{"compound": "Sc2PI2", "space_group": "R-3m", "method": "vdW-DF3-opt2", "net moment [μB/atom]": 0.00}
{"compound": "Ba2CoNbO6", "space_group": "I4/mmm", "method": "DFT-r2SCAN", "net moment [μB/atom]": 0.00}
{"compound": "BrSe₂Tl₅", "space_group": "I4/mcm, tetragonal", "method": "HSE06+D3", "net moment [μB/atom]": 0.00}
{"compound": "vaterite-type BO₃Y", "space_group": "C2/c, monoclinic", "method": "DFT-r2SCAN", "net moment [μB/atom]": 0.00}
{"compound": "AsCl₂Hg₂", "space_group": "C2/m, monoclinic", "method": "DFT-r2SCAN", "net moment [μB/atom]": 0.00}
{"compound": "ScZrPt", "space_group": "P4/nmm", "method": "DFT-r2SCAN", "net moment [μB/atom]": 0.00}
{"compound": "BLiO₂₄Si₁₁", "space_group": "P1, triclinic", "method": "DFT-PBEsol", "net moment [μB/atom]": 0.00}
{"compound": "As₆Ni₇Pb₄", "space_group": "R3̄m, rhombohedral", "method": "DFT-r2SCAN", "net moment [μB/atom]": 0.00}
{"compound": "YCu4Al", "space_group": "Cmmm", "method": "DFT-r2SCAN", "net moment [μB/atom]": 0.00}
{"compound": "Al₄CuTi", "space_group": "P4/nmm, tetragonal", "method": "DFT-r2SCAN", "net moment [μB/atom]": 0.00}
{"compound": "LaTi3SnSb3", "space_group": "Fmm2", "method": "DFT-r2SCAN", "net moment [μB/atom]": 0.00}
{"compound": "GeRb₂Se₃", "space_group": "C2/m, monoclinic", "method": "r2SCAN+rVV10", "net moment [μB/atom]": 0.00}
{"compound": "K2Li4O3", "space_group": "I4/mmm", "method": "DFT-r2SCAN", "net moment [μB/atom]": 0.00}
{"compound": "Li6Al2TiO8", "space_group": "P-1", "method": "DFT-r2SCAN", "net moment [μB/atom]": 0.00}
{"compound": "Ba₃P₄", "space_group": "Fdd2, orthorhombic", "method": "r2SCAN+rVV10", "net moment [μB/atom]": 0.00}
{"compound": "ErSi₂Zn₂", "space_group": "I4/mmm, tetragonal", "method": "DFT-r2SCAN", "remark": "4f moments left out", "net moment [μB/atom]": 0.00}
{"compound": "AlK₂NaP₂", "space_group": "Ibam, orthorhombic", "method": "DFT-r2SCAN", "net moment [μB/atom]": 0.00}
{"compound": "Cl₃In₂Na", "space_group": "Cmmm, orthorhombic", "method": "r2SCAN+rVV10", "net moment [μB/atom]": 0.00}
{"compound": "NdIrGe2", "space_group": "Immm", "method": "DFT-r2SCAN", "remark": "4f moments left out", "net moment [μB/atom]": 0.00}
{"compound": "double perovskite Ba₂MoNiO₆", "space_group": "Fm3̄m, cubic", "method": "r2SCAN+U", "net moment [μB/atom]": 0.00}
{"compound": "Au2ZrBr6", "space_group": "C2/m", "method": "r2SCAN+rVV10", "net moment [μB/atom]": 0.00}
{"compound": "GdIS", "space_group": "Pmmn, orthorhombic", "method": "r2SCAN+D4", "net moment [μB/atom]": 0.00}
{"compound": "CeNiO₆Sr₂", "space_group": "P2₁/c, monoclinic", "method": "r2SCAN+U", "net moment [μB/atom]": 0.00}
{"compound": "La2CoGe", "space_group": "Pmmn", "method": "DFT-r2SCAN", "net moment [μB/atom]": 0.00}
{"compound": "RbLuSe2", "space_group": "R-3m", "method": "r2SCAN+rVV10", "net moment [μB/atom]": 0.00}
{"compound": "ZrSiTe", "space_group": "P4/nmm", "method": "DFT-r2SCAN", "net moment [μB/atom]": 0.00}
{"compound": "LiNb₂Se₄", "space_group": "P3̄m1, trigonal", "method": "DFT-r2SCAN", "net moment [μB/atom]": 0.00}
{"compound": "BeN₂Zr", "space_group": "P3m1, trigonal", "method": "DFT-r2SCAN", "net moment [μB/atom]": 0.00}
{"compound": "O₃Rb₂Sn₂", "space_group": "Cmcm, orthorhombic", "method": "DFT-r2SCAN", "net moment [μB/atom]": 0.00}
{"compound": "Pt2GaSn2", "space_group": "P-3m1", "method": "DFT-r2SCAN", "net moment [μB/atom]": 0.00}
{"compound": "AcIIn", "space_group": "P3̄m1, trigonal", "method": "vdW-DF-cx", "net moment [μB/atom]": 0.00}
{"compound": "Hf2InB2", "space_group": "P-6m2", "method": "DFT-r2SCAN", "net moment [μB/atom]": 0.00}